{"compound": "surface reaction Ta(CH₃O)₃(NH₂)(a) → Ta(CH₃O)₃(NH)(a) + H(a) on the N termination of ε-TaN(101̄1)", "method": "optB88-vdW//rev-vdW-DF2", "remark": "the same calculation in rev-vdW-DF2 missed its lab check; a stray imaginary mode, so a lower structure may lie near", "ETS − EIS, with the adsorbed reactant as initial state [eV]": 1.12}
{"compound": "bare β-Ga2O3(010)", "system": "C atom (in C5HF6O2; bonded to O and 2 C) of reacted hexafluoroacetylacetone (enol) (split into C5HF6O2 (on Ga and O) and H (on O)), coverage 0.73 per nm²", "method": "PBEsol ΔSCF on r2SCAN+rVV10 geometries", "remark": "its lab check passed, but had no case like this; the surface is metastable, as it has a lower form; other products may be lower; less sure, as electrons probably drifted into a level that the hole pulls down", "binding energy Eb of the carbon 1s level with respect to the vacuum level of the surface without adsorbates (calibrated to one measured line) [eV]": 293.28}
{"compound": "Si–N bond cleavage in Si(OH)₃-N(CH₃)₂ (a cluster model of SiCN) by HF together with H₃O⁺ in aqueous solution", "system": "3 additional explicit water molecules, 1 M preassociated etchant, associative pathway", "method": "LC-ωPBE-D3(BJ)/SMD//B3LYP-D4", "remark": "this method missed its lab check; the change with temperature is unreliable; ωB97M-V's Si-N barriers are far below those from measured etch rates", "log10(k_Eyring/s⁻¹) per bond at 80 °C with 1 mol/L pre-associated etchant": 6.9}
{"compound": "reactant complex of the gas-phase ligand exchange Ru(C2H5)Cp(CO)2 + AlI3 → RuCpI(CO)2 + Al(C2H5)I2", "system": "spin multiplicity 1", "method": "r2SCAN-D4//ωB97X-D3(BJ)", "remark": "not checked against measurements", "ΔH(298 K) relative to separated reactants [kJ/mol]": -62.7}
{"compound": "Cu(111): cyclo[C(O)CH₂CHCHCHCHCHCH]* → cyclo[C(O)CHCHCHCHCHCHCH]* + H*", "method": "harmonic transition-state theory on RPBE//rev-vdW-DF2", "remark": "the reactant is unbound in this method, so this means little", "log₁₀ of the forward rate constant kf (s⁻¹) at 200 °C": 3.9, "log₁₀ of the forward rate constant kf (s⁻¹) at 300 °C": 5.6, "log₁₀ of the forward rate constant kf (s⁻¹) at 400 °C": 6.8}
{"compound": "amorphous InGaZnO4", "system": "O atom (bonded to 2 In, 1 Ga and 1 Zn; 3.47 Å from the defect) at an O vacancy (charge +2; the missing O was bonded to 1 In and 3 Zn; nearest metals Zn at 2.0 Å, Zn at 2.1 Å, In at 2.3 Å, Zn at 2.6 Å and In at 3.2 Å)", "method": "r²SCAN", "remark": "such values missed their lab check; a learned potential made the glass", "¹⁷O C_Q [MHz]": -1.51, "asymmetry parameter η of the electric field gradient tensor": 0.60}
{"compound": "isolated neutral H–W atom pair", "system": "lowest-lying state found, unrestricted orbitals", "method": "scalar-relativistic r2SCAN", "number of unpaired electrons (nα − nβ) at r = 1.3 Å": 5, "number of unpaired electrons (nα − nβ) at r = 1.4 Å": 5}
{"compound": "freestanding (100)-oriented tetragonal ZrO₂ (P42/nmc) thin film with a thickness of 8 cation layers", "system": "indexed with a = 3.6 Å, b = 3.6 Å, c = 5.2 Å, coverage of 4 H₂O per 37 Å² on each surface", "method": "r2SCAN+rVV10", "remark": "not checked against measurements; some molecules are loosely bound and turn easily; sensitive to the arrangement of H; the k-mesh can miss a band edge", "bulk-referenced electron affinity (average of the two surfaces) [eV]": 2.83}
{"compound": "dried amorphous SiO2, with strained, exposed Si and 1.4 free OH per nm²", "system": "N atom (in C4H13N2Si; bonded to 2 C and Si; one of 2 alike) of reacted SiH(NMe2)3 (split into C4H13N2Si (on O) and C2H6N (on Si)), coverage 0.69 per nm²", "method": "r2SCAN on r2SCAN+rVV10 geometries", "remark": "one small patch, and a learned potential made the glass; the surface is metastable, as it has a lower form; other products may be lower", "Bader effective charge of nitrogen in the ground state [e]": -1.57, "QTAIM charge of N in the presence of the core hole, including the hole's charge [e]": -1.34, "adsorbate's uptake of Bader electrons in response to core ionisation (overstates the charge transfer)": 0.10, "difference between the highest and lowest initial-state N 1s shifts of like atoms [eV]": 0.32}
{"compound": "clean Mo(110) surface", "system": "intact adsorbed pyrrole, adsorbate coverage of 0.89 per nm²", "method": "r2SCAN on r2SCAN+rVV10 geometries", "work function Φ of the adsorbate/substrate system [eV]": 3.70}
{"compound": "thermal ALD cycle RuCp2/purge/HCHO/purge for Ru growth on Ru(0001)", "system": "doses: 10 Pa for 2 s then 100 Pa for 10 s, with 5 s purges", "method": "a mean-field microkinetic model on r2SCAN+rVV10//rev-vdW-DF2 (worse than guessing on published processes)", "remark": "this model missed its lab check; the model has no sink for the precursor's carbon, so any that stays limits growth; no growth of Ru, with solid C favoured; that may be false, as this functional puts deposition too far uphill", "net growth per cycle (GPC) of Ru at 100 °C [atoms/nm²]": 0.00, "net growth per cycle (GPC) of Ru at 200 °C [atoms/nm²]": 0.00, "net growth per cycle (GPC) of Ru at 300 °C [atoms/nm²]": 0.00, "net growth per cycle (GPC) of Ru at 400 °C [atoms/nm²]": 0.00}
{"compound": "isolated neutral C–Cd atom pair", "system": "lowest-energy electronic solution found", "method": "scalar-relativistic r2SCAN", "highest occupied molecular orbital (HOMO) energy at r = 1 Å [eV]": -5.86, "highest occupied molecular orbital (HOMO) energy at r = 1.1 Å [eV]": -5.85, "highest occupied molecular orbital (HOMO) energy at r = 1.2 Å [eV]": -5.86, "highest occupied molecular orbital (HOMO) energy at r = 1.3 Å [eV]": -5.89, "highest occupied molecular orbital (HOMO) energy at r = 1.4 Å [eV]": -5.90, "highest occupied molecular orbital (HOMO) energy at r = 1.5 Å [eV]": -5.91}